DFT results

Co8CN [Fm-3m]; MACE-MPA-0 (machine-learned potential); ΔEf 0.09 eV per atom
S4SeZn5 [No. 44]; SevenNet-0+D3(BJ) (machine-learned potential); ΔEf -0.83 eV per atom